Calculated properties

We ran MACE-MPA-0 (machine-learned potential) on TlInP2 [R3m, rhombohedral] and found that its bulk modulus K is 64 GPa.

We ran MACE-MPA-0+D3(BJ) (machine-learned potential) on HfTeO4 [Cmmm, orthorhombic] and found that its bulk modulus K is 184 GPa.